Formula	Method	Remark	Formation enthalpy of the neutral defect relative to α-S [eV]	Formation energy at q = 0 under molybdenum-rich conditions [eV]	Formation energy at q = 0 under sulfur-rich conditions [eV]
a vacancy of S beside a vacancy of S across the layer in free-standing monolayer 2H-MoS2	rev-vdW-DF2	not checked against measurements	5.58	2.91	5.58